| crystal | space group | case | method | remark | result |
|---|---|---|---|---|---|
| Tl2GaAl2N5 | I-4m2 | on the lattice of In2GaAl2N5 | DFT-LDA | doubtful: the gap is so narrow that the bands may be crossed or inverted | calculated band gap Eg 0.1 eV |
| ZnGeO3 | R32 | - | r2SCAN meta-GGA | - | average volume per atom 10 Å3/atom |
| SnWSe4 | P2/m | - | rVV10 | without LO-TO splitting | highest-frequency Γ mode without LO–TO splitting 205 cm^-1 |
| C2H6Zn | P21/c | - | DD-RSH-CAM | - | calculated minimum direct band gap 7.387 eV |
| Ti3Te2Se | R32 | - | PET-OMat-S (machine-learned potential) | - | c44 87.56 GPa; Hill-averaged Poisson ratio 0.227; longitudinal sound speed in the polycrystalline material 5.262 km s⁻¹; polycrystalline transverse sound velocity 3.128 km s⁻¹; θD from the mean sound velocity 379.3 K |
| Fe2NiSn | P4/mmm | - | DFT (PBEsol) | - | bulk modulus K 168 GPa |
| Sn2TeO5 | P-421c | - | HISS | - | calculated minimum direct band gap 2.405 eV |
| ordered PbSe0.8Te0.2 | P63/mmc | - | DFT (PBEsol) | - | calculated band gap Eg 0.8 eV |
| TaPd7 | I4/mmm | - | r2SCAN meta-GGA | - | average volume per atom 15 Å3/atom |
| ordered Fe2Si1.5Ge1.5 | C222 | uniaxial strain ∥ [001]: -0.75% | HSE06 hybrid DFT | - | calculated band gap Eg 0.7 eV |
| Cr2NiCu | P4/mmm | - | SCAN+rVV10 | doubtful: it includes the strain energy of another functional's geometry | formation energy 0.2 eV per atom |
| MoWCo4Ni2 | Cmmm | -2.4% (010) biaxial strain | HSE12+SOC | - | calculated band gap Eg 0.0 eV |
| Ba4Hf3O10 | I4/mmm | uniaxial strain ∥ [001]: -3% | HSE06 hybrid DFT | - | lattice parameter along the a axis 4.185 Å; c 29.13 Å; crystallographic density Dx 8.104 g/cm³; mean NN distance 2.212 Å; shortest bond length from O to its first coordination sphere 2.027 Å; distance from oxygen to the furthest atom in its first coordination sphere 2.093 Å |
| Ni7Mg | Fm-3m | +1% equibiaxial strain in (001), other strain components zero | PBEsol+DMFT | - | calculated band gap Eg 0.0 eV |
| YScTa2O8 | I-4 | - | HSE06 hybrid DFT | - | calculated minimum direct band gap 5.856 eV |
| Cd6SnS3Se4 | Cm | -2% biaxial strain in the (001) plane | DFT (PBEsol) | - | density of states within about 0.4 eV of the Fermi energy 0.082 states/eV per atom; strain energy per atom 6.934 meV atom⁻¹; average in-plane normal stress (+ tensile, − compressive) -2.456 GPa |
| Cs2TaBr6 | Fm-3m | - | DFT (PBEsol) | - | bulk modulus K 12 GPa |
| Al3Se2S | C2/m | Immm ordered phase | DFT (PBEsol) | - | average volume per atom 19 Å3/atom |
| C14H14N4O6 | P-1 | under 3 GPa pressure | HSE06+D3(BJ) | - | calculated band gap Eg 3.4 eV |
| Sr2RhCdN | P4/mmm | - | DFT (PBEsol) | - | formation energy -0.5 eV per atom |
| CaMn2O5 | Pmmn | - | DFT (PBEsol) | - | magnetic moment 0.0 Bohr magnetons per atom |
| BaScRhO6 | P-31c | -1% biaxial strain in the (0001) plane | HSE06 hybrid DFT | - | largest single-site spin moment (m_max) 1.168 μB |
| CdTiTeO6 | P-31c | - | DD-RSH-CAM | - | calculated band gap Eg 5.2 eV |
| Y2SnTe4 | P1 | Cm ordered phase | HSE06 hybrid DFT | - | average volume per atom 35 Å3/atom |